First-principles data

Within DFT-r2SCAN, the (11-20) surface of LiCaSn (P-6m2) (4.9 Å film) is found to have a D(E) averaged from about 0.2 eV below to about 0.2 eV above E<sub>F</sub> of 0.451 states/eV per atom.